Simulation summary

Task: estimate the HSEsol result for rhombohedral PtNi₂Si₄ (R-3m, #166) (pressure: 6 GPa).
Answer: V/N 12.8 A^3/atom

Task: estimate the rVV10 result for trigonal TaVCSe₂ (P3m1, #156) (remark: without LO-TO splitting).
Answer: top zone-centre optical mode 560 cm^-1

Task: estimate the r2SCAN result for triclinic Cd₂PbSiPAs₃ (P1, #1).
Answer: volumetric mass density 5.689 g cm⁻³, mean distance to the closest neighbouring atom 2.427 Å, cell length a 5.983 Å, cell length b 6.017 Å, c lattice constant 7.161 Å and average distance from Cd to its 4 nearest neighbors 2.640 Å

Task: estimate the PET-OMat-S (machine-learned potential) result for orthorhombic Ga₂AlAsSb₂ (Imm2, #44).
Answer: θ_D^el 277.1 K